Computed values

With DFT-LDA, we obtain for a parallel bilayer of PtS2 in AbC CaB stacking (bottom-up stacking notation, uppercase anions) (remark: not checked against measurements) an E − E(AbC AbC) of 168.54 meV per unit cell and a spacing of the atomic planes bounding the van der Waals gap of 3.595 Å.